Calculated properties

According to r2SCAN, ScRhIn<sub>5</sub> (P4/mmm) has an average DOS within approximately ±0.2 eV of the Fermi level of 0.297 states/eV per atom.
At the r²SCAN+D3(BJ) level, MgAg<sub>2</sub>SiS<sub>4</sub> (I-42m) shows a volume per atom of 21.3 Å³ per atom.
According to rev-vdW-DF2+U, CeSH (P6<sub>3</sub>/mmc) has an average DOS within approximately ±0.2 eV of the Fermi level of 2.000 states/eV per atom, a spin polarization around the Fermi energy of 90.69 % and a highest spin magnetic moment among all atomic sites of 0.866 Bohr magnetons.
At the PBEsol level, SrCuAgGeS<sub>3</sub>Se (P1) (pressurized to 8 GPa) shows a lattice constant a of 5.752 Å, a b-axis lattice constant of 5.745 Å, a unit-cell edge length c of 5.878 Å, a volumetric mass density of 5.616 g/cm³, a mean nearest-neighbour distance of 2.350 Å and a minimum distance from Cu to its nearest neighbors of 2.218 Å.